Computed values

MgTa (Pm-3m, #221) | r²SCAN | net spin moment 0.0 μB per atom
BaAuGaO4 (P2/c, #13) | r²SCAN | theoretical density 6.70 g/cm³ | cohesive energy (E_coh) 4.46 eV per atom
CaMnFeThO6 (P21, #4) | r²SCAN | calculated band gap Eg 0.5 eV
Ba4CoFeN4 (Cm, #8) | HSE | cell volume per atom 21 Å³ per atom
Y2IrO5 (P-1, #2) | r²SCAN | cell volume per atom 13 Å³ per atom
Sr2Ga3Si4 (Ibam, #72) | r²SCAN | ΔHf -0.3 eV per atom
lammerite (Cu3(AsO4)2) (P21/c, #14) | r²SCAN+U (remark: the magnetic order is undecided) | maximum local magnetic moment 0.73 μB | saturation magnetic polarisation Js 0.08 T | E(lowest non-FM order) − E(FM) -12 meV per magnetic atom
murdochite (PbCu6O8) | r²SCAN | cell volume per atom 13 Å³ per atom
ZrSi3 (Cmcm, #63) | r²SCAN | cell volume per atom 17 Å³ per atom
MgW3O8 (P2/m) | r²SCAN+U (remark: the magnetic order is undecided) | maximum local magnetic moment 0.96 μB | saturation magnetic polarisation Js 0.34 T
BaLaNbO5 (P1) | r²SCAN | ΔHf -3.3 eV per atom
MgWMo2Se6 (C2/m, #12) | r²SCAN+rVV10 | net spin moment 0.0 μB per atom
Zn4Te3Se (I-42m) | AFQMC on cohesion (with the RPA's size correction) | atomisation energy per atom calculated with AFQMC 2.56 eV per atom | correlation share of E_coh 44 %
CsSrI3 (Cmcm) | r²SCAN | shear modulus G 6 GPa | tensile modulus 16 GPa
TiCo6Ga (Fm-3m, #225) | GGA-PBEsol | incompressibility 218 GPa
LaScSiO5 (P-1, #2) | r²SCAN | theoretical density 4.69 g/cm³ | cohesive energy (E_coh) 6.93 eV per atom
Pt2NiIn (Cmcm, #63) | r²SCAN | net spin moment 0.0 μB per atom
NiGaSe2 (I-42d, #122) | rev-vdW-DF2 | theoretical density 5.53 g/cm³ | decomposition energy (negative if stable) 100 meV atom⁻¹ | DOS at EF 0.66 per eV per atom
ZnRu2O5 (Imm2) | r²SCAN | net spin moment 0.0 μB per atom
1T-TiTe2 | optB86b-vdW | ΔHf -0.7 eV per atom; vs measured: formation enthalpy = -50.9 kcal/mol, or -0.736 eV/atom
Fe2VO5 (Cc, #9) | HSE | cell volume per atom 10 Å³ per atom
MnNbO4 (I41md) | r²SCAN+U | largest altermagnetic band splitting 0.28 eV | mean altermagnetic spin-splitting energy ⟨ΔE⟩ 0.099 eV | energy by which the lowest altermagnetic ordering is favored over its best non-AM competitor 0.0 meV per magnetic atom
MgFe4O5 (P-1, #2), double counting: following, bands: pbesol, kelvin: 600 | PBEsol+DMFT at 600 K | spectral weight on magnetic ions normalised to the total at the poorer edge of the DMFT energy gap, assigned 0 if there is no gap or a broad band sets it 0.00 %
DyYbHf (P-3, #147) | r²SCAN | theoretical density 9.52 g/cm³ | DOS at EF 0.95 per eV per atom
Nb4C3N (R-3m) | r²SCAN | theoretical density 7.84 g/cm³ | decomposition energy (negative if stable) 45 meV atom⁻¹ | cohesive energy (E_coh) 7.44 eV per atom | DOS at EF 0.30 per eV per atom
Cs9(CN)2Cl7 (P31m, #157) | HSE | calculated minimum direct band gap 6.49 eV
Ca2TiReO6 (P21/c), (011) surface | r²SCAN | surface energy σ 1.5 J m⁻²
Sm4AsS3 (C2/m) | r²SCAN (remark: 4f moments left out) | net spin moment 0.0 μB per atom
MnCo3NiAl4 (010) surface (Cmmm, #65) | r²SCAN | surface energy σ 2.1 J m⁻²
Nd2TiVO6 (31-1) surface (C2/m, #12) | r²SCAN | surface energy σ 1.3 J m⁻²
YMo2N5 (C2/c, #15) | r²SCAN | theoretical density 4.42 g/cm³ | decomposition energy (negative if stable) 112 meV atom⁻¹ | cohesive energy (E_coh) 5.67 eV per atom
Ca2FeCu2ZnAs4 (P3m1) | r²SCAN | calculated band gap Eg 0.0 eV